Task: estimate the the RPA on formation and cohesion (on PBEsol's orbitals) result for Li3Ni2Si2 [R-3m].
Answer: ACFDT-RPA formation energy -0.39 eV/atom

Q: What does r²SCAN+U give for LiCoF4 [I41md, tetragonal]?
A: The maximal altermagnetic spin-splitting energy is 0.27 eV, the mean altermagnetic band splitting is 0.061 eV and the E(lowest non-altermagnetic order) − E(lowest altermagnetic order) is 14.0 meV per magnetic atom.

Task: estimate the r²SCAN+U fit to orders, Monte Carlo result for CrNbF6 [I4/mmm, tetragonal].
Answer: antiferromagnetic ordering temperature T_N by total-energy mapping 76 K

Q: What does r2SCAN give for CaCr2Te4 [Fd-3m]?
A: The volume is 31.0 Å^3/atom.